First-principles data

trigonal AsCsO$_6$Te (#149), (2-1-12) slab by r²SCAN => surface energy per unit area 0.52 J/m2
Ag2Ga2Te3S (C2) by HSE06 => theoretical band gap 1.44 eV
alpha-Hg (R-3m), (10-10) surface by r²SCAN+rVV10 => surface energy per unit area 0.52 J/m2
hexagonal GaN$_3$Ti$_4$ (#194), (10-12) slab by r²SCAN => E$_{vac}$ − E$_F$ 3.33 eV